Task: estimate the r²SCAN result for BaC4O4 [I-4m2].
Answer: theoretical density 2.90 g/cm3 and cohesive energy (E_coh) 6.05 eV per atom